compound  symmetry  system  theory  result
rhombohedral BaSrPtZn  R3m  -  DFT-r2SCAN  lattice constant a 4.474 Å; unit cell dimension c 24.52 Å
La2Pd3InSn4  P-4m2  neutral In-on-Sn antisite (site 1 of 3), 30-atom cell, from the pure elements  DFT-PBEsol  formation energy E_f 0.18 eV
tetragonal Mg4SnSb  P4/mmm  neutral C_i, 48-site supercell  MS-PBEl  density of states within about 0.4 eV of the Fermi energy 0.334 states/eV per atom
(100) tetragonal AuCu2Zn surface  I-4m2  9.4 Å thick film  DFT-PBEsol  surface energy per unit area 1.49 J m-2
Ga2Al2AsSb3  P3m1  neutral Sb vacancy (next to 1 Al and 3 Ga), 32-atom cell, from the pure elements  DFT-PBEsol  formation energy E_f 2.75 eV
tetragonal rubidium calcium chloride (RbCaCl3)  P4/mbm  (100) face, 7.4 Å thick film  DFT-HSE06  theoretical E_gap 6.29 eV
orthorhombic Mg2Au3Ag3  Immm  Hg_Au (14-fold site), substitution level 1/12  PET-OMat-S (machine-learned potential)  substitution energy 0.56 eV
LaPdZn11  P-1  Hg substituting for Zn (next to 1 Pd and 9 Zn), 1 in 22  DFT-HSE06  substitution energy 0.23 eV
Cr7Se8  C2/m  neutral O interstitial, 30-atom cell  DFT-PBEsol  maximum displacement of a host atom from its unrelaxed position 0.696 Å
trigonal TiSn3S8  P3m1  N_S (site 6 of 8), substitution level 1/24  r²SCAN+D3(BJ)-ATM  theoretical widest DOS gap near the Fermi level E_F 0.693 eV; theoretical electronic gap between occupied and empty levels 0.693 eV
monoclinic Cu4ZnCdSn2S8  C2  -  PET-MAD-S 1.6 (machine-learned potential)  compression modulus 70 GPa
Ti3Ta2Al2C3  R-3m  neutral Ti vacancy (3-fold site), 40-atom cell  DFT-r2SCAN  density of states within about 0.4 eV of the Fermi energy 0.392 states/eV per atom